Simulation summary

B3LYP-D4/C-PCM gives the first transition state in the aqueous cleavage of the Si-O bond of Si(OH)2F-OSi(OH)3 (a cluster model of SiO2) by water (4 further explicit waters, in pure water, associative path; at this point: Si-O forms) a Si-O distance (bond to the leaving group) of 1.619 Å, a magnitude of the imaginary frequency of 162 cm-1, a Si-O distance (forming bond) of 2.266 Å and an angle between the forming bond and the bond to the leaving group of 86 degrees.

HSE06 ΔSCF on r²SCAN+rVV10 geometries predicts that an N atom (in C2H7NSi; bonded to 2 C and Si; accepting an H bond from O) of the adsorbed product of the step O-H* + O-SiH(NMe2)2* → (O)2SiH(NMe2)* + HNMe2 (earlier: SiH(NMe2)3 binds at O-H and loses NMe2 as HNMe2) on hydroxylated α-Al2O3(0001) (15.3 bridging OH/nm²) (coverage = 0.73/nm2) (remark: its lab check passed, but had no case like this; the product may have lower forms) has a core-level N 1s binding energy (from the vacuum level of the adsorbate-free surface, calibrated to one measured line) of 402.49 eV.